With r2SCAN, we obtain for HfTa$_9$Nb$_2$C$_6$ (space group P31m) a phonon-limited resistivity at 300 K along the best direction in r2SCAN of 24.46 μΩ cm, a ratio of the highest to the lowest resistivity by direction in r2SCAN of 1.42, a phonon-limited resistivity at 77 K by Ziman's formula in r2SCAN of 3.58 μΩ cm, a rise of the phonon-limited resistivity with temperature at 300 K in r2SCAN of 0.405 % per K, a Drude lifetime of the electrons at 300 K in r2SCAN of 30.5 fs and a plasma energy in r2SCAN of 2.43 eV. Calculations on V2H (space group C2/m) with r2SCAN yield a phonon-limited resistivity at 300 K along the best direction in r2SCAN of 17.92 μΩ cm. With r2SCAN, we obtain for Ti$_2$V$_4$C$_5$ (space group C2/m) a phonon-limited resistivity at 300 K along the best direction in r2SCAN of 22.26 μΩ cm, a ratio of the highest to the lowest resistivity by direction in r2SCAN of 1.85, a phonon-limited resistivity at 77 K by Ziman's formula in r2SCAN of 1.37 μΩ cm, a rise of the phonon-limited resistivity with temperature at 300 K of 0.500 % per K, a Drude lifetime of the electrons at 300 K in r2SCAN of 31.9 fs and a plasma energy in r2SCAN of 2.34 eV. With r2SCAN, we obtain for Pd5B2 (space group C2/c) a phonon-limited resistivity at 300 K along the best direction in r2SCAN of 17.51 μΩ cm. Calculations on Y$_4$InN$_3$ (space group P6$_3$/mmc) with r2SCAN yield a phonon-limited resistivity at 300 K along the best direction in r2SCAN of 19.73 μΩ cm, a ratio of the highest to the lowest resistivity by direction in r2SCAN of 22.38, a phonon-limited resistivity at 77 K by Ziman's formula in r2SCAN of 5.34 μΩ cm, a rise of the phonon-limited resistivity with temperature at 300 K in r2SCAN of 0.370 % per K, a Drude lifetime of the electrons at 300 K in r2SCAN of 12.7 fs and a plasma energy in r2SCAN of 3.65 eV. Calculations on Sc$_5$Co$_2$ (space group C2/c) with r2SCAN yield a phonon-limited resistivity at 300 K along the best direction in r2SCAN of 286.34 μΩ cm. With r2SCAN, we obtain for Cu$_3$Sn$_4$ (space group R$\bar{3}$m) a phonon-limited resistivity at 300 K along the best direction in r2SCAN of 8.55 μΩ cm, a ratio of the highest to the lowest resistivity by direction in r2SCAN of 1.14, a phonon-limited resistivity at 77 K by Ziman's formula in r2SCAN of 1.79 μΩ cm, a rise of the phonon-limited resistivity with temperature at 300 K in r2SCAN of 0.346 % per K, a Drude lifetime of the electrons at 300 K in r2SCAN of 10.1 fs and a plasma energy in r2SCAN of 7.37 eV. Calculations on Y$_5$RhAu$_9$ (space group I4mm) with r2SCAN yield a phonon-limited resistivity at 300 K along the best direction in r2SCAN of 21.09 μΩ cm, a ratio of the highest to the lowest resistivity by direction in r2SCAN of 2.70, a phonon-limited resistivity at 77 K by Ziman's formula in r2SCAN of 5.58 μΩ cm, a rise of the phonon-limited resistivity with temperature at 300 K in r2SCAN of 0.345 % per K, a Drude lifetime of the electrons at 300 K in r2SCAN of 18.4 fs and a plasma energy in r2SCAN of 3.16 eV. Calculations on Lu4Sc4OsIr7 (space group P-43m) with r2SCAN yield a phonon-limited resistivity at 300 K along the best direction in r2SCAN of 3.17 μΩ cm, a ratio of the highest to the lowest resistivity by direction in r2SCAN of 1.00, a phonon-limited resistivity at 77 K by Ziman's formula in r2SCAN of 0.53 μΩ cm, a rise of the phonon-limited resistivity with temperature at 300 K in r2SCAN of 0.361 % per K, a Drude lifetime of the electrons at 300 K in r2SCAN of 85.7 fs and a plasma energy in r2SCAN of 4.24 eV. With r2SCAN, we obtain for Tm$_4$HfN$_5$ (space group I4/m) a phonon-limited resistivity at 300 K along the best direction in r2SCAN of 16.49 μΩ cm. Calculations on Hf$_2$Te (space group C2/m) with r2SCAN yield a phonon-limited resistivity at 300 K along the best direction in r2SCAN of 67.69 μΩ cm. Calculations on HfAl$_2$Ge (space group I4/mmm) with r2SCAN yield a phonon-limited resistivity at 300 K along the best direction in r2SCAN of 16.16 μΩ cm, a ratio of the highest to the lowest resistivity by direction in r2SCAN of 1.46, a phonon-limited resistivity at 77 K by Ziman's formula in r2SCAN of 3.20 μΩ cm, a rise of the phonon-limited resistivity with temperature at 300 K in r2SCAN of 0.366 % per K, a Drude lifetime of the electrons at 300 K of 9.4 fs and a plasma energy in r2SCAN of 5.05 eV. With r2SCAN, we obtain for ScHf5N5 (space group C2/m) a phonon-limited resistivity at 300 K along the best direction in r2SCAN of 30.04 μΩ cm. Calculations on ZnIn$_6$SbO$_{12}$ (space group R$\bar{3}$) with r2SCAN yield a phonon-limited resistivity at 300 K along the best direction in r2SCAN of 30.00 μΩ cm, a ratio of the highest to the lowest resistivity by direction in r2SCAN of 1.06, a phonon-limited resistivity at 77 K by Ziman's formula of 1.34 μΩ cm, a rise of the phonon-limited resistivity with temperature at 300 K in r2SCAN of 0.498 % per K, a Drude lifetime of the electrons at 300 K in r2SCAN of 22.0 fs and a plasma energy in r2SCAN of 2.67 eV. With r2SCAN, we obtain for ScPtAl (space group Cmcm) a phonon-limited resistivity at 300 K along the best direction in r2SCAN of 22.14 μΩ cm, a ratio of the highest to the lowest resistivity by direction in r2SCAN of 1.65, a phonon-limited resistivity at 77 K by Ziman's formula in r2SCAN of 4.47 μΩ cm, a rise of the phonon-limited resistivity with temperature at 300 K in r2SCAN of 0.365 % per K, a Drude lifetime of the electrons at 300 K in r2SCAN of 9.6 fs and a plasma energy in r2SCAN of 4.25 eV. With r2SCAN, we obtain for TaNb$_2$Sn (space group Ama2) a phonon-limited resistivity at 300 K along the best direction in r2SCAN of 151.03 μΩ cm, a ratio of the highest to the lowest resistivity by direction in r2SCAN of 1.18, a phonon-limited resistivity at 77 K by Ziman's formula in r2SCAN of 30.88 μΩ cm, a rise of the phonon-limited resistivity with temperature at 300 K in r2SCAN of 0.351 % per K, a Drude lifetime of the electrons at 300 K in r2SCAN of 2.5 fs and a plasma energy in r2SCAN of 3.46 eV. With r2SCAN, we obtain for MgAgAl (space group Cmcm) a phonon-limited resistivity at 300 K along the best direction in r2SCAN of 13.79 μΩ cm, a ratio of the highest to the lowest resistivity by direction in r2SCAN of 1.18, a phonon-limited resistivity at 77 K by Ziman's formula in r2SCAN of 2.27 μΩ cm, a rise of the phonon-limited resistivity with temperature at 300 K of 0.369 % per K, a Drude lifetime of the electrons at 300 K in r2SCAN of 15.8 fs and a plasma energy in r2SCAN of 4.56 eV. Calculations on HfTi3OsIr3Sb4 (space group R3m) with r2SCAN yield a phonon-limited resistivity at 300 K along the best direction in r2SCAN of 69.31 μΩ cm, a ratio of the highest to the lowest resistivity by direction in r2SCAN of 1.15, a phonon-limited resistivity at 77 K by Ziman's formula in r2SCAN of 9.22 μΩ cm, a rise of the phonon-limited resistivity with temperature at 300 K in r2SCAN of 0.376 % per K, a Drude lifetime of the electrons at 300 K in r2SCAN of 13.7 fs and a plasma energy in r2SCAN of 2.22 eV. Calculations on palladium diarsenide (space group Pa$\bar{3}$) with r2SCAN yield a phonon-limited resistivity at 300 K along the best direction in r2SCAN of 24.96 μΩ cm, a ratio of the highest to the lowest resistivity by direction in r2SCAN of 1.00, a phonon-limited resistivity at 77 K by Ziman's formula in r2SCAN of 3.46 μΩ cm, a rise of the phonon-limited resistivity with temperature at 300 K in r2SCAN of 0.370 % per K, a Drude lifetime of the electrons at 300 K in r2SCAN of 50.8 fs and a plasma energy in r2SCAN of 1.96 eV. Calculations on TiV2C3 (space group P-3m1) with r2SCAN yield a phonon-limited resistivity at 300 K along the best direction in r2SCAN of 47.61 μΩ cm, a ratio of the highest to the lowest resistivity by direction in r2SCAN of 1.10, a phonon-limited resistivity at 77 K by Ziman's formula in r2SCAN of 4.23 μΩ cm, a rise of the phonon-limited resistivity with temperature at 300 K in r2SCAN of 0.430 % per K, a Drude lifetime of the electrons at 300 K in r2SCAN of 5.5 fs and a plasma energy in r2SCAN of 4.25 eV. Calculations on PbMg2N (space group R-3m) with r2SCAN yield a phonon-limited resistivity at 300 K along the best direction in r2SCAN of 19.30 μΩ cm, a ratio of the highest to the lowest resistivity by direction in r2SCAN of 7.43, a phonon-limited resistivity at 77 K by Ziman's formula in r2SCAN of 6.12 μΩ cm, a rise of the phonon-limited resistivity with temperature at 300 K in r2SCAN of 0.345 % per K, a Drude lifetime of the electrons at 300 K in r2SCAN of 5.1 fs and a plasma energy in r2SCAN of 5.97 eV. With r2SCAN, we obtain for Sc$_3$O$_4$ (space group Cmcm) a phonon-limited resistivity at 300 K along the best direction in r2SCAN of 28.09 μΩ cm, a ratio of the highest to the lowest resistivity by direction in r2SCAN of 6.50, a phonon-limited resistivity at 77 K by Ziman's formula in r2SCAN of 4.56 μΩ cm, a rise of the phonon-limited resistivity with temperature at 300 K in r2SCAN of 0.443 % per K, a Drude lifetime of the electrons at 300 K in r2SCAN of 10.8 fs and a plasma energy in r2SCAN of 2.80 eV. Calculations on SrC6H (space group P-6m2) with r2SCAN yield a phonon-limited resistivity at 300 K along the best direction in r2SCAN of 7.06 μΩ cm, a ratio of the highest to the lowest resistivity by direction in r2SCAN of 26.40, a phonon-limited resistivity at 77 K by Ziman's formula in r2SCAN of 1.26 μΩ cm, a rise of the phonon-limited resistivity with temperature at 300 K in r2SCAN of 0.588 % per K, a Drude lifetime of the electrons at 300 K in r2SCAN of 22.8 fs and a plasma energy in r2SCAN of 4.54 eV. Calculations on Sc4Mg9N3 (space group R-3m) with r2SCAN yield a phonon-limited resistivity at 300 K along the best direction in r2SCAN of 9.93 μΩ cm, a ratio of the highest to the lowest resistivity by direction in r2SCAN of 15.06, a phonon-limited resistivity at 77 K by Ziman's formula in r2SCAN of 1.33 μΩ cm, a rise of the phonon-limited resistivity with temperature at 300 K in r2SCAN of 0.412 % per K, a Drude lifetime of the electrons at 300 K in r2SCAN of 22.9 fs and a plasma energy in r2SCAN of 3.85 eV. Calculations on NdB$_2$C$_2$ (space group P4/mbm) with r2SCAN yield a phonon-limited resistivity at 300 K along the best direction in r2SCAN of 15.24 μΩ cm, a ratio of the highest to the lowest resistivity by direction in r2SCAN of 1.18, a phonon-limited resistivity at 77 K by Ziman's formula in r2SCAN of 1.41 μΩ cm, a rise of the phonon-limited resistivity with temperature at 300 K of 0.475 % per K, a Drude lifetime of the electrons at 300 K in r2SCAN of 11.5 fs and a plasma energy in r2SCAN of 5.14 eV. Calculations on Sc$_3$TaN$_4$ (space group Pm$\bar{3}$m) with r2SCAN yield a phonon-limited resistivity at 300 K along the best direction in r2SCAN of 17.50 μΩ cm, a ratio of the highest to the lowest resistivity by direction in r2SCAN of 1.00, a phonon-limited resistivity at 77 K by Ziman's formula in r2SCAN of 1.95 μΩ cm, a rise of the phonon-limited resistivity with temperature at 300 K in r2SCAN of 0.433 % per K, a Drude lifetime of the electrons at 300 K in r2SCAN of 7.1 fs and a plasma energy in r2SCAN of 6.27 eV. Calculations on LiScPt (space group Cmcm) with r2SCAN yield a phonon-limited resistivity at 300 K along the best direction in r2SCAN of 34.55 μΩ cm, a ratio of the highest to the lowest resistivity by direction in r2SCAN of 1.16, a phonon-limited resistivity at 77 K by Ziman's formula in r2SCAN of 6.10 μΩ cm, a rise of the phonon-limited resistivity with temperature at 300 K in r2SCAN of 0.367 % per K, a Drude lifetime of the electrons at 300 K in r2SCAN of 12.9 fs and a plasma energy in r2SCAN of 3.23 eV. Calculations on NdPt$_3$B (space group P4mm) with r2SCAN yield a phonon-limited resistivity at 300 K along the best direction in r2SCAN of 7.92 μΩ cm, a ratio of the highest to the lowest resistivity by direction in r2SCAN of 1.09, a phonon-limited resistivity at 77 K by Ziman's formula in r2SCAN of 1.44 μΩ cm, a rise of the phonon-limited resistivity with temperature at 300 K in r2SCAN of 0.380 % per K, a Drude lifetime of the electrons at 300 K of 40.4 fs and a plasma energy in r2SCAN of 3.81 eV. Calculations on Ta$_2$MoTcNi$_2$B$_4$ (space group Pmm2) with r2SCAN yield a phonon-limited resistivity at 300 K along the best direction in r2SCAN of 32.74 μΩ cm, a ratio of the highest to the lowest resistivity by direction in r2SCAN of 3.39, a phonon-limited resistivity at 77 K by Ziman's formula in r2SCAN of 4.75 μΩ cm, a rise of the phonon-limited resistivity with temperature at 300 K in r2SCAN of 0.420 % per K, a Drude lifetime of the electrons at 300 K in r2SCAN of 13.1 fs and a plasma energy in r2SCAN of 2.75 eV. With r2SCAN, we obtain for CaMg$_2$ (space group Fd$\bar{3}$m) a phonon-limited resistivity at 300 K along the best direction in r2SCAN of 9.31 μΩ cm, a ratio of the highest to the lowest resistivity by direction in r2SCAN of 1.00, a phonon-limited resistivity at 77 K by Ziman's formula in r2SCAN of 1.31 μΩ cm, a rise of the phonon-limited resistivity with temperature at 300 K in r2SCAN of 0.367 % per K, a Drude lifetime of the electrons at 300 K in r2SCAN of 18.8 fs and a plasma energy in r2SCAN of 5.28 eV. With r2SCAN, we obtain for Cu$_3$Co$_3$S$_8$ (space group R$\bar{3}$m) a phonon-limited resistivity at 300 K along the best direction in r2SCAN of 58.65 μΩ cm, a ratio of the highest to the lowest resistivity by direction in r2SCAN of 1.41, a phonon-limited resistivity at 77 K by Ziman's formula in r2SCAN of 8.67 μΩ cm, a rise of the phonon-limited resistivity with temperature at 300 K of 0.388 % per K, a Drude lifetime of the electrons at 300 K in r2SCAN of 11.3 fs and a plasma energy in r2SCAN of 2.44 eV. With r2SCAN, we obtain for InCu2Dy (space group Fm-3m) a phonon-limited resistivity at 300 K along the best direction in r2SCAN of 16.46 μΩ cm, a ratio of the highest to the lowest resistivity by direction in r2SCAN of 1.00, a phonon-limited resistivity at 77 K by Ziman's formula in r2SCAN of 3.31 μΩ cm, a rise of the phonon-limited resistivity with temperature at 300 K in r2SCAN of 0.346 % per K, a Drude lifetime of the electrons at 300 K in r2SCAN of 11.7 fs and a plasma energy in r2SCAN of 5.04 eV.